{"formula": "gaseous SiF(OMe)", "case": "name: fluoro(methoxo)silicon", "xc": "r²SCAN-D4//ωB97X-D3(BJ)", "remark": "not checked against measurements; the ion is at best metastable", "EA_ad [eV]": 0.17, "first VDE of the corresponding monoanion [eV]": 0.53}